Q: What does transition-state theory on r2SCAN+rVV10 give for HfCl4 adsorbed on a full inhibitor layer of trichloro(propyl)silane (bound by Si(nPr)Cl3 + H* → SiC3H7Cl2* + HCl; 2.5 per nm²), less one molecule per cell, on a-HfO2 with a surface OH coverage of 6.7 per nm² (in-plane cell area 1.19 nm²) (remark: not checked against measurements; one patch of a glass that a learned potential made; with estimated vibrations)?
A: The Arrhenius activation energy for molecular desorption (250 °C) is 1.88 eV, the log10 of the pre-exponential for desorption of the adsorbed molecule without reaction, in s⁻¹, at 250 °C is 18.4, the lg(k_des/s⁻¹), molecular desorption, T = 150 °C is -4.0, the lg(k_des/s⁻¹), molecular desorption, T = 250 °C is 0.3 and the lg(k_des/s⁻¹), molecular desorption, T = 350 °C is 3.2.

Task: estimate the transition-state theory on optB88-vdW//r2SCAN+rVV10 result for dimethylbis(methylcyclopentadienyl)hafnium adsorbed on a full inhibitor layer of (dimethylamino)trimethylsilane (bound by SiMe3(NMe2) → SiC5H14N* + ½ H2; 1.9 per nm²) on clean ruthenium (0001) surface (in-plane cell area 1.57 nm²) (remark: not checked against measurements; with estimated vibrations).
Answer: Arrhenius activation energy for molecular desorption (250 °C) 0.80 eV, lg(k_des/s⁻¹), molecular desorption, T = 150 °C 8.8, lg(k_des/s⁻¹), molecular desorption, T = 250 °C 10.6 and lg(k_des/s⁻¹), molecular desorption, T = 350 °C 11.9

Task: estimate the transition-state theory on rev-vdW-DF2//r2SCAN+rVV10 result for HfCl4 adsorbed on a full inhibitor layer of (dimethylamino)trimethylsilane (bound by SiMe3(NMe2) → SiC3H9* + C2H6N*; 1.2 per nm²), less one molecule per cell, on W(110), with half a layer of O in threefold hollows (2×1) (1.70 nm² cell) (remark: not checked against measurements; with estimated vibrations).
Answer: Arrhenius activation energy for molecular desorption (250 °C) 1.73 eV, lg(k_des/s⁻¹), molecular desorption, T = 150 °C -3.3, lg(k_des/s⁻¹), molecular desorption, T = 250 °C 0.6 and lg(k_des/s⁻¹), molecular desorption, T = 350 °C 3.3

Q: What does transition-state theory on rev-vdW-DF2//r2SCAN+rVV10 give for bis(ethylcyclopentadienyl)ruthenium adsorbed on a full inhibitor layer of butanethiol (bound by BuSH → C4H9S* + H*; 0.7 per nm²) on dried amorphous SiO2 with 1.4 × 10¹⁴ free OH/cm² and strained, exposed surface Si (in-plane cell area 1.45 nm²) (remark: not checked against measurements; one patch of a glass that a learned potential made; the slab has a lower form; with estimated vibrations)?
A: The Arrhenius activation energy for molecular desorption (250 °C) is 0.71 eV, the lg(k_des/s⁻¹), molecular desorption, T = 150 °C is 9.8, the lg(k_des/s⁻¹), molecular desorption, T = 250 °C is 11.4 and the lg(k_des/s⁻¹), molecular desorption, T = 350 °C is 12.5.